DFT results

Task: estimate the r2SCAN with HSE06 band edges result for H_i in NdMoO4Br (#2) (defect formation energy minimized over growth conditions).
Answer: formation energy with Fermi level in mid gap 0.89 eV